First-principles data

With GW (G₀W₀@r2SCAN), we obtain for Hg₂CdS₃ (space group I4̄m2) a calculated E_g^dir of 0.640 eV.